Formula & Symmetry & Case & Method & Distance from the C atom to its nearest neighbour, F (charge -1) [Å] & Displacement of the C atom from the lattice site (charge -1) [Å] & Distance from the C atom to its nearest neighbour, F (charge -2) [Å] & Displacement of the C atom from the lattice site (charge -2) [Å] & Distance from the C atom to its nearest neighbour, F (charge -3) [Å] & Displacement of the C atom from the lattice site (charge -3) [Å] \\
\hline
rutile MgF2 & P4_2/mnm, tetragonal & substitutional C on the Mg site (C_Mg) & DD-RSH-CAM & 1.19 & 1.62 & 1.28 & 1.79 & 1.49 & 2.11 \\